crystal & symmetry & case & functional & remark & calculated E_gap [eV] & expt. \\
\hline
BiNS2F6 & Cmmm & - & LDA & doubtful: it relaxed to a cell whose proportions differ from the given one's by over 8% & 0.41 & - \\
monoclinic ordered Al₂Te₁.₅Se₁.₅ & Cm & with the lattice vectors of Al₄Te₃S₃ & DSH & - & 3.06 & - \\
Li4HF3 & Pm-3m & - & HSE06 & - & 8.63 & - \\
RbCuAlF6 & P312 & - & LDA & - & 0.00 & - \\
Na2CuAsO4 & P1 & - & B1WC & - & 1.94 & - \\
α2-trititanium aluminide & - & under +3.6% shear between [11̄00] and [0001] & SCAN+rVV10 & - & 0.00 & unstrained Ti3Al (P63/mmc): band gap 0 eV (metallic, no gap) \\
cubic SiN₂ & Pa3̄ & +2.4% biaxial strain in (001), no Poisson relaxation & LDA & - & 5.05 & - \\
hexagonal MnAl₆Ge₂ & P6̄2m & with the lattice vectors of MnAl₆Si₂ & r²SCAN+rVV10 & - & 0.00 & - \\